At the HSE level, Cu5Zn4Ga in P4/mmm (remark: doubtful: it includes the strain energy of another functional's geometry) shows a formation energy per atom of -0.11 eV atom⁻¹.
At the GGA-PBEsol level, CoNiAgAl3 in P4mm shows a V/N of 13.0 Å^3/atom.